Within r²SCAN+rVV10, ordered In2Te3.5Se1.5 (Pm, monoclinic) is found to have a G of 11 GPa and a tensile modulus of 29 GPa.
Within r2SCAN meta-GGA, the Fe-Co-Ni compound Fe4CoNi (P3m1, trigonal) is found to have a G of 95 GPa and a tensile modulus of 244 GPa.
the Os-Sn compound OsSn2 (Cmce, orthorhombic) was studied in r2SCAN meta-GGA, where its G equals 54 GPa and its tensile modulus equals 142 GPa.
Within r2SCAN meta-GGA, Ag5NaSi3O9 (P21/c, monoclinic) is found to have a G of 14 GPa and a tensile modulus of 37 GPa.
Within DFT (PBEsol), CsCl-type PtSc is found to have a G of 45 GPa and a tensile modulus of 122 GPa.
Within r²SCAN+rVV10, CaY7Bi2Se6 (calcium yttrium bismuth selenide) (Fm-3m, cubic) is found to have a G of 42 GPa and a tensile modulus of 106 GPa.
Hf2ZrO3 (hafnium zirconium oxide) (P-62m, hexagonal) was studied in r2SCAN meta-GGA, where its G equals 134 GPa and its tensile modulus equals 334 GPa.
Within r2SCAN meta-GGA, Sc7Ti4N12 (scandium titanium nitride) (P1, triclinic) is found to have a G of 156 GPa and a tensile modulus of 375 GPa.
Zn3Sb2Se6 (I-43m, cubic) was studied in r2SCAN meta-GGA, where its G equals 14 GPa and its tensile modulus equals 35 GPa.
Within r2SCAN meta-GGA, the Sc-Fe-Pt compound ScFePt2 (P4/mmm, tetragonal) is found to have a G of 75 GPa and a tensile modulus of 196 GPa.
Within r2SCAN meta-GGA, Ca3Y2C10 (calcium yttrium carbide) (Immm, orthorhombic) is found to have a G of 38 GPa and a tensile modulus of 99 GPa.
Within r²SCAN+rVV10, GaCd2SbS2 (Cmc21, orthorhombic) is found to have a G of 21 GPa and a tensile modulus of 57 GPa.
YTaNb2O6 (yttrium tantalum niobium oxide) (Cmcm, orthorhombic) was studied in r2SCAN meta-GGA, where its G equals 113 GPa and its tensile modulus equals 279 GPa.
Within r²SCAN+rVV10, ordered Hg0.5Zn0.5S (R3m, rhombohedral) is found to have a G of 21 GPa and a tensile modulus of 57 GPa.
Within r2SCAN meta-GGA, Cu3Zn (Pm-3m) is found to have a G of 47 GPa and a tensile modulus of 128 GPa.
Within r²SCAN+rVV10, HfSnSe3 (hafnium tin selenide) (Pnma, orthorhombic) is found to have a G of 18 GPa and a tensile modulus of 44 GPa.
Within r2SCAN meta-GGA, Zr2OsPtSb2 (zirconium osmium platinum antimonide) (P21/m, monoclinic) is found to have a G of 56 GPa and a tensile modulus of 149 GPa.
SrNbO3 (Imma) was studied in r2SCAN meta-GGA, where its G equals 76 GPa and its tensile modulus equals 199 GPa.
NaYCu2O4 (I4/mmm) was studied in r²SCAN+U, where its G equals 75 GPa and its tensile modulus equals 193 GPa.
pyrite-type CdS2 (Pa-3, cubic) was studied in r2SCAN meta-GGA, where its G equals 26 GPa and its tensile modulus equals 70 GPa.
Heusler MnFe2Si was studied in r2SCAN meta-GGA, where its G equals 138 GPa and its tensile modulus equals 344 GPa.
SmAl2C2 (P-3m1) was studied in r2SCAN meta-GGA, where its G equals 125 GPa and its tensile modulus equals 295 GPa.
Within r2SCAN meta-GGA, LaPrFeN2 (Pnma) is found to have a G of 68 GPa and a tensile modulus of 171 GPa.
Sn3As4 (R-3) was studied in r2SCAN meta-GGA, where its G equals 43 GPa and its tensile modulus equals 108 GPa.